{"formula": "Ag substituting for one Ni atom at a depth of 5.0 Å in Ni/Si-terminated NiSi(010)", "case": "indices refer to a cell with b < a < c", "xc": "RPBE on rescaled rev-vdW-DF2 geometries", "remark": "the same calculation in rev-vdW-DF2 missed its lab check on pure metals", "formation energy of substitutional Ag on the Ni site, referenced to solid Ag and ferromagnetic solid Ni [eV]": 2.35}
{"formula": "a-In–Ga–Zn–O with cation ratio In:Ga:Zn = 1:2:1", "case": "Zn atom (bonded to 4 O at 1.89 to 2.00 Å), quenched, defect-free, sample ID 7", "xc": "LAK on r2SCAN geometries", "remark": "such values missed their lab check; a learned potential made the glass", "⁶⁷Zn quadrupolar coupling constant C_Q [MHz]": 39.1}
{"formula": "amorphous In-Ga-Zn oxide (In:Ga:Zn = 1:4:1)", "case": "O atom (bonded to 1 In, 1 Ga and 1 Zn; to 1 In, 2 Ga and 1 Zn without the defect; 2.98 Å from the defect) at an O vacancy with one H 2.6 Å away (charge -1; as H on metal; the missing O was bonded to 1 In and 2 Ga; the metals nearest to the vacant site are Ga at 1.4 Å, In at 1.9 Å, Ga at 2.1 Å, Zn at 3.1 Å and Ga at 3.4 Å)", "xc": "LAK on r2SCAN geometries", "remark": "such values missed their lab check; a learned potential made the glass; metals trap two of the electrons, and in HSE06 such forms are almost never as stable as charge +1; the sign means little, as η is near 1", "¹⁷O C_Q [MHz]": -4.52}
{"formula": "zincblende GaAs", "case": "H_{i}–N_{As} complex, charge 0, C3v symmetry, local vibrational mode: the highest of 4, mainly a stretch of N-H", "xc": "PBEsol at r2SCAN's lattice", "harmonic mode frequency ω (64-site supercell, Brillouin zone sampled at one point) [1/cm]": 2853}
{"formula": "Nb adatom on Cu(110)", "xc": "transition-state theory on RPBE with r2SCAN+rVV10's prefactor", "remark": "the same calculation in r2SCAN+rVV10 missed its lab check on barriers; the adatom is metastable, as it's lower once it enters or rearranges the surface; functionals disagree on its spin", "hopping rate per path in the second easiest direction at 25 °C [s⁻¹]": 4.8e-16, "hopping rate per path in the second easiest direction at 100 °C [s⁻¹]": 1.9e-10, "hopping rate per path in the second easiest direction at 250 °C [s⁻¹]": 0.00047, "hopping rate per path in the second easiest direction at 400 °C [s⁻¹]": 1.7}
{"formula": "amorphous In-Ga-O with In:Ga = 3:1", "case": "O atom (neighbours Ga at 1.97 Å (which has 5 O), In at 2.24 Å (4 O), In at 2.24 Å (6 O), In at 2.28 Å (5 O); 2.61 Å from the defect) at an O vacancy (charge 0; the missing O was bonded to 3 In and 1 Ga; nearest metals In at 1.7 Å, In at 2.0 Å, Ga at 2.4 Å, In at 2.7 Å and In at 3.6 Å)", "xc": "r2SCAN ΔSCF", "remark": "not checked against measurements; a learned potential made the glass", "oxygen 1s core-level binding energy minus its mean value in the film without defects [eV]": 0.26}
{"formula": "amorphous In-Zn-O with In:Zn = 1:2", "case": "O atom (neighbours Zn at 1.93 Å (which has 3 O), Zn at 2.01 Å (4 O), In at 2.18 Å (6 O), In at 2.20 Å (5 O); 2.59 Å from the defect) at an O vacancy (charge +2; the missing O was bonded to 3 In and 1 Zn; nearest metals In at 2.2 Å, Zn at 2.2 Å, In at 2.5 Å, In at 2.5 Å and Zn at 3.2 Å), 1 eV line broadening, absolute energy scale set by the measured peak of ZnO", "xc": "r2SCAN with half a core hole", "remark": "not checked against measurements; a learned potential made the glass; includes a lasting rearrangement of the glass", "O K-edge absorption cross section at the 1st of 2 peaks [Mb]": 0.98, "cross section at the 2nd of 2 maxima in the O K-edge NEXAFS [Mb]": 0.99}
{"formula": "bare alpha-Al2O3 (0001)", "case": "Ti atom (bonded to 4 Br, and to 3 O of the surface) of intact adsorbed TiBr4, surface concentration Γ = 0.73 nm⁻²", "xc": "r2SCAN on r2SCAN+rVV10 geometries", "remark": "partly dissociated, with a bond stretched by over 18%; less sure, as electrons probably drifted into a level that the hole pulls down", "Bader charge on Ti in the core-hole state, including the charge of the hole [e]": 1.73, "Bader electron gain ΔN of the adsorbate in response to core ionization (overestimates the transferred charge)": 0.61}
{"formula": "Zn interstitial in hydrogenated amorphous silicon (a-Si:H, 10 at.% H)", "case": "charge state 0, ground-state site in each structural model, averaged over models", "xc": "DD-PBE0 on r2SCAN geometries", "remark": "not checked against measurements; a learned potential made the glass; the glass settled further in some cells", "formation energy with μ_Zn set to the energy of an isolated Zn atom [eV]": -1.19}
{"formula": "amorphous In-Ga-Zn oxide (In:Ga:Zn = 4:1:1)", "case": "O atom (bonded to 2 In and 1 Ga; 3.76 Å from the defect) at an O vacancy holding two H (charge 0; as two H on metals; the missing O was bonded to 3 In and 1 Zn; nearest metals In at 2.2 Å, Zn at 2.2 Å, In at 2.3 Å, In at 2.5 Å and Ga at 3.2 Å)", "xc": "r²SCAN", "remark": "not checked against measurements; a learned potential made the glass; with the core hole its sign may differ", "O 1s BE shift (initial state only) vs. mean O BE of the defect-free film [eV]": -0.24, "initial-state O 1s core-level binding energy shift relative to the same atom in the defect-free structure [eV]": 0.07}
{"formula": "zinc-blende SiC (3C, F-43m) with 3.12% V substitution on the C sublattice (1.5×10²¹ dopants/cm³)", "case": "ordered neutral dopants, r2SCAN lattice parameters of the pristine host, site symmetry 3m, spin-orbit coupling neglected", "xc": "HSE06 on r2SCAN geometries", "remark": "not checked against measurements", "supercell magnetic moment per dopant atom [Bohr magnetons]": 3, "V local moment [Bohr magnetons]": 1.77, "spin moment on the atoms adjacent to V [Bohr magnetons]": 0.04}
{"formula": "a single Bi adatom at an A step (with a square microfacet) of Pt(111)", "xc": "PBEsol", "remark": "the same calculation in r2SCAN+rVV10 missed its lab check on metal adatoms", "E_ads at the step foot (vs. free atom, negative = bound) [eV]": -5.493}
{"formula": "rhombohedral Sb2Te3", "sg": "R-3m, No. 166", "case": "B_{Te} defect, Wyckoff position 6c, coordinated by 3 Sb at an average distance of 3.00 Å", "xc": "r2SCAN+rVV10", "net atomic charge of B from Bader analysis, defect charge state -1 [e]": -0.11, "net atomic charge of B from Bader analysis, defect charge state -3 [e]": -0.17}
{"formula": "AlI3* → AlI2* + I* on the Al-terminated Al3Ta(110) surface with 8.6 CH3/nm² preadsorbed", "case": "surface cell area 1.4 nm²", "xc": "rev-vdW-DF2", "remark": "the layer has a lower arrangement that the search missed; the saddle has no imaginary mode on a rigid slab; the layer rearranges into a lower form than its reference; the saddle is mainly another motion than the bond's breaking", "dTS(Al-I), breaking bond [Å]": 2.96, "ZPE(TS) − ZPE(reactant state) [eV]": -0.02}
{"formula": "gas-phase ligand exchange between Nb(N(CH3)2)5 and Si2H6 yielding Nb(N(CH3)2)4(SiH3) and SiH3N(CH3)2", "xc": "ωB97M-V//ωB97X-D3(BJ)", "remark": "not checked against measurements", "298 K activation enthalpy for the singlet channel measured from the separated-reactant asymptote [kJ mol⁻¹]": 102.4}
{"formula": "dissociation of Zn(Me-amd)(C2H5)* into Zn(Me-amd)* and C2H5* on Ni(111)", "case": "Me-amd: N,N'-dimethylacetamidinate", "xc": "harmonic transition-state theory on rev-vdW-DF2", "remark": "this method missed its lab check on barriers; only an estimate, as no saddle converged", "log₁₀ of the forward rate constant kf (s⁻¹) at 200 °C": 6.5, "log₁₀ of the forward rate constant kf (s⁻¹) at 300 °C": 7.6, "log₁₀ of the forward rate constant kf (s⁻¹) at 400 °C": 8.4, "log10 of the reverse rate coefficient in s⁻¹ per surface site at 300 °C, for unit coverages of the reacting species": 7.9, "log10 of the fraction of gas-phase collisions with the surface that lead to reaction at 300 °C": 0.0}
{"formula": "splitting of surface-bound N2H4 into surface-bound NH2NH and H on the molybdenum (110) surface already carrying 2.3 ethylcyclopentadienyl ligands per square nanometer", "case": "surface cell area 1.75 nm²", "xc": "harmonic transition-state theory on r2SCAN+rVV10//rev-vdW-DF2", "remark": "the same calculation in rev-vdW-DF2 missed its lab check on clean surfaces' barriers; any barrier to entering the layer is left out", "log₁₀ of the reaction probability per gas-surface collision at 300 °C, without blocking by the layer": 0.0}
{"formula": "Mo3Al", "sg": "Pm-3n, No. 223", "case": "suspended 0.74 nm diameter [111]-oriented nanowire, wire stoichiometry Al6Mo18, 24 atoms in the 1D unit cell, temperature 300 K, axial current flow", "xc": "PBEsol on rescaled r2SCAN geometries", "remark": "not checked against measurements; functionals differ widely on its moments", "conductance in the ballistic limit (Fermi energy shifted by -0.2 eV) [G₀]": 3.84, "conductance in the ballistic limit (Fermi energy shifted by -0.1 eV) [G₀]": 3.90, "conductance in the ballistic limit (Fermi energy shifted by +0.1 eV) [G₀]": 4.91, "conductance in the ballistic limit (Fermi energy shifted by +0.2 eV) [G₀]": 3.31}
{"formula": "HfO2", "sg": "Pca21, No. 29", "case": "Y_{Hf}–C_{O} complex, net charge -1, oxygen site of coordination number 4, defect symmetry C1", "xc": "RPBE at r2SCAN's lattice", "length of the defect's C-O bond [Å]": 1.606}
{"formula": "diffusion of C along the Ru(0001)–TiN(111) coincidence boundary, TiN being Ti-terminated", "case": "16:13 coincidence cell, rotation angle 13.9°, TiN strained by 0.3% and 0.3%", "xc": "PBEsol", "remark": "the same calculation in r2SCAN missed its lab check; an idealized interface", "Ea along [2-1-10], with any defect formation energy included [eV]": 2.58, "Ea along [01-10], with any defect formation energy included [eV]": 2.58, "activation energy in the easiest direction minus the bulk value [eV]": 1.00, "Ea,gb(min) − Ea,bulk + ΔE_seg [eV]": -0.97}
{"formula": "Si36O75H6 model of amorphous SiO2 with a 1:6 OH-to-Si ratio", "case": "reaction Si-O + CH3OH → Si-OCH3 + H-O of one molecule with one Si-O bond, one bond chosen as representative, 1.62 Å long, coordination 4 O at the attacked Si and 2 Si at the leaving O, angle at that O 128°", "xc": "PBE0-D3(BJ) on r2SCAN+rVV10 geometries", "remark": "the glass is a bond-switching model", "calculated Γ-point band gap of the cell before the molecule is introduced [eV]": 8.18, "calculated Eg(Γ) of the cell in the reactant complex [eV]": 7.49, "calculated product-state energy gap of the cell at the Gamma point [eV]": 7.64}
{"formula": "[Zr(OH)4(H2O)2](aq) + C6H5NO2 ⇌ [Zr(C6H4NO2)(OH)3(H2O)](aq) + 2 H2O", "case": "ligand, in any protonation state: picolinate", "xc": "ωB97M-V/SMD//B3LYP-D4 with 12 explicit outer waters", "remark": "not checked against measurements, and ωB97M-V/SMD's mean absolute error on binding constants is 2.5 log units", "decimal logarithm of the equilibrium constant K at 25 °C": 7.0, "standard Gibbs free energy of reaction at 25 °C [kJ mol⁻¹]": -40.0}
{"formula": "amorphous Ga-Zn-O with Ga:Zn = 1:5", "case": "Zn atom (neighbours O at 1.93, 1.97 and 2.04 Å; nearest metal Zn at 2.75 Å; 2.04 Å from the defect) at an O vacancy holding one H (charge 0; as H on metal; the missing O was bonded to 4 Zn; nearest metals Zn at 2.0 Å, Zn at 2.0 Å, Zn at 2.1 Å, Zn at 2.3 Å and Zn at 3.5 Å)", "xc": "LAK on r2SCAN geometries", "remark": "not checked against measurements; a learned potential made the glass; it may ionize in a larger cell; the isotropic part lacks core polarization; this form is never the stable one in HSE06", "isotropic ⁶⁷Zn hyperfine coupling constant [MHz]": 297, "⁶⁷Zn hyperfine tensor eigenvalue closest to zero [MHz]": 284, "principal value of A(⁶⁷Zn) with the second-largest magnitude [MHz]": 288, "⁶⁷Zn hyperfine tensor eigenvalue of greatest magnitude [MHz]": 318}
{"formula": "CH3CCHC(CH2)O surface species on a NiAl(100) slab with aluminum termination", "xc": "rev-vdW-DF2", "net QTAIM charge on the adsorbate [e]": -2.98, "work function shift on adsorption at 1 adsorbate per 1.0 nm² [eV]": -0.29, "upper end of the adsorbate's harmonic vibrational spectrum [1/cm]": 3048}
{"formula": "4H-SiC", "case": "F_{C}–C_{Si} complex, on a hexagonal Si lattice site and a quasi-cubic C lattice site, total spin moment 1 μB in the +2 charge state and 0 μB in the +1 charge state", "xc": "HSE06", "remark": "may be a broken-symmetry spin state; one vibration describes it poorly; such values missed their lab check", "Huang–Rhys S of the final charge state +2 after a vertical transition at the geometry of charge state +1": 15, "effective vibrational quantum ħΩ at charge +2 along the generalized coordinate Q between charge states +2 and +1 [meV]": 30, "Huang–Rhys S of the final charge state +1 after a vertical transition at the geometry of charge state +2": 8.1, "effective vibrational quantum ħΩ at charge +1 along the generalized coordinate Q between charge states +2 and +1 [meV]": 38, "emission bandwidth at 0 K for hole capture by a center of charge +1 [eV]": 0.30}
{"formula": "gaseous CH2(SiCl3)2", "case": "name: bis(trichlorosilyl)methane", "xc": "binary-encounter-Bethe (BEB) theory on G0W0 levels//ωB97X-D3(BJ)", "remark": "not checked against measurements", "⟨σ_ion v⟩ for Maxwellian electrons at kT_e = 2 eV [m³/s]": 3.8e-16, "⟨σ_ion v⟩ for Maxwellian electrons at kT_e = 3 eV [m³/s]": 4.2e-15, "⟨σ_ion v⟩ for Maxwellian electrons at kT_e = 5 eV [m³/s]": 3.3e-14, "⟨σ_ion v⟩ for Maxwellian electrons at kT_e = 10 eV [m³/s]": 1.9e-13}
{"formula": "Ga at the coincidence interface of Mo(001) with TiN(001)", "case": "one solute atom per 0.79 nm², matched at 8:9 surface cells, rotated by 45°, TiN strained by -0.7% and -0.7%", "xc": "PBEsol", "remark": "the same calculation in r2SCAN missed its lab check; an idealized interface, with no sites tried inside the TiN", "Rice-Wang embrittlement energy per solute atom, signed negative for embrittlers and positive for cohesion enhancers, solute ending up on the Mo fracture surface [eV]": -0.28}
{"formula": "(111) BaTiO3/CaTiO3 perovskite SL", "case": "1/1 superlattice, fully relaxed, space group R3, pseudocubic axes with a ≤ b ≤ c", "xc": "r2SCAN+rVV10", "remark": "not checked against measurements", "average Ti polar off-centering along a [Å]": 0.103, "mean Ti polar displacement along the b axis [Å]": 0.103, "mean Ti polar displacement along the c axis [Å]": 0.103}
{"formula": "wurtzite ZnO", "case": "N_{O}–Li_{Zn} complex, charge -1, spin 1/2, about C3v symmetry, nucleus: Zn with 4 O at 1.97 to 2.00 Å, 2.99 Å from the atom with the most spin", "xc": "DD-PBE0 on HSE06 geometries", "remark": "the isotropic part lacks core polarization", "isotropic part of the zinc-67 hyperfine coupling [MHz]": -4.38, "axial component (A∥ − A_iso)/2 of the ⁶⁷Zn hyperfine tensor [MHz]": 0.31}
{"formula": "B substituting for Si at the Σ5 (310)[001] symmetric tilt grain boundary in diamond-cubic Si", "case": "charge number 0, interfacial solute concentration of one atom per 0.94 nm^2", "xc": "PBEsol", "remark": "not checked against measurements; a carrier is delocalized, so it depends on the cell's size", "min E_seg vs. substitutional solute in bulk Si (E_seg < 0: segregation favored) [eV]": -0.11}
{"formula": "decomposition of C2H6* into C2H5* and H* over Si/Ti-terminated TiSi2(131) in the C54 phase (lattice constants ordered a < b < c)", "xc": "RPBE//rev-vdW-DF2", "remark": "the barrier may be too low, as DFT didn't follow the whole path", "activation barrier relative to the adsorbed reactant [eV]": 1.10, "transition-state energy relative to the gas-phase reactant [eV]": 1.05}
{"formula": "hydroxylated m-ZrO2(001) (7.5 bridging OH nm⁻²)", "case": "reaction O-H* + WF6 → O-WF5* + HF (first ligand exchange), 1.07 nm² supercell", "xc": "HSE06-D3(BJ)//r2SCAN+rVV10", "remark": "r2SCAN+rVV10 missed its lab check on barriers", "activation energy from the adsorbed state [eV]": 1.00, "E(TS) − E(separated reactants) [eV]": -0.54, "reverse barrier height measured from the adsorbed product state [eV]": 1.54, "overall ΔE‡ including the desorption step (greatest rise from any state to any that follows it) [eV]": 1.00}